Computed values

| crystal | system | method | dTS(Si–Cl) of the bond formed in the reaction [Å] | dTS(H–Si) of the bond formed in the reaction [Å] | Cl–Si separation at the saddle point for the bond that breaks [Å] | Si–H separation at the saddle point for the bond that breaks [Å] | lower limit on the imaginary-mode wavenumber at the TS [cm-1] | ZPE correction to ETS (reference: separated reactants) [eV] |
|---|---|---|---|---|---|---|---|---|
| dimerized Si(100)-(2×1) surface saturated with one Cl atom per dimer atom | reaction Cl* + SiHCl3 → H* + SiCl4, 1.18 nm² periodic slab model | r²SCAN+rVV10 | 2.30 | 1.66 | 2.44 | 1.71 | 169 | -0.02 |